DFT results

When a (001) film of SiO2 (about 7 Å thick, with Se for the outermost O) is calculated with HSE06@PBE, the ionization potential (IP) is 7.18 eV.
When TeSe2 (space group P1) is calculated with DFT (PBE), the computed bandgap is 0.61 eV.